Simulation summary

Task: estimate the r²SCAN result for the (110) surface plane of cubic TiAu2Al (Fm-3m) (6.8 Å film).
Answer: DOS near E_F (about ±0.2 eV) 0.896 states/eV per atom

Task: estimate the HSE result for the (010) surface of InGa4As5 (Cm) (4.1 Å film).
Answer: ionization potential 5.6 eV

Task: estimate the r²SCAN result for a neutral scandium-on-gallium antisite defect (ScGa) (site 1 of 2) in tetragonal Sc4AuGa3 (P4/mmm) (32-atom cell).
Answer: DOS near E_F (about ±0.4 eV) 0.727 states/eV per atom

Q: What does GGA-PBEsol give for Ta substituting for W in ZrW4O12 (I4/mmm) (1 in 8)?
A: The DOS near E_F (about ±0.4 eV) is 0.250 states/eV per atom.

Q: What does r2SCAN+D4 give for a sheet of CuTeSeCl (P21/c) (3 layers)?
A: The reciprocal of the direction-averaged inverse hole effective mass is 1.655 m0.

Task: estimate the EAM (force field) result for tetragonal PdNi7 (P4/mmm).
Answer: G_H 72.24 GPa, E_Hill 189.4 GPa, C11 294.0 GPa, C12 78.20 GPa, C13 138.4 GPa and C33 205.6 GPa

Q: What does GGA-PBEsol give for the (010) surface of CsZnAs (C2/m) (10.4 Å film)?
A: The specific surface energy is 0.5 J/m².

Q: What does GGA-PBEsol give for the (100) surface plane of orthorhombic Fe2Pd6Cu (Fmmm) (5.8 Å film) (remark: doubtful)?
A: The DOS spin polarization near E_F is -48.54 %.

Task: estimate the r²SCAN result for the (11-20) surface plane of trigonal CsYMnBr6 (P312) (10.5 Å film).
Answer: specific surface energy 0.2 J/m²

Task: estimate the PET-OMat-S (machine-learned potential) result for the (001) surface plane of rock-salt uranium antimonide (18.3 Å film).
Answer: specific surface energy 0.6 J/m²

Q: What does LDA (VWN) give for monoclinic LuScCl4Br2 (C2) (remark: doubtful: it includes the strain energy of another functional's geometry)?
A: The enthalpy of mixing ΔH_mix from the C2/m end members ScCl2Br and LuCl2Br is 1.818 meV atom⁻¹.

Experimentally, Ga0.6In0.4P (alloy, F-43m) has an optical gap of 1.85 eV (continuous film 3-3.5 nm thick on GaP(111), ion-implanted and annealed, light absorption edge extrapolation).
Q: What does HSE give for In2Ga3P5 (Imm2)?
A: The calculated band gap E_g is 1.9 eV.